[WO3(C6H5O)(OH)]²⁻ anion in water, distorted trigonal bipyramidal, singlet, ligand bound by 1 phenolic O; ligand, in any protonation state: phenolate by B3LYP-D4/C-PCM with no outer waters → bond length from W to the phenolic O of the ligand 2.190 Å, shortest W=O distance 1.778 Å, longest W=O_oxo separation 1.784 Å, bond length R(W–OH) 2.000 Å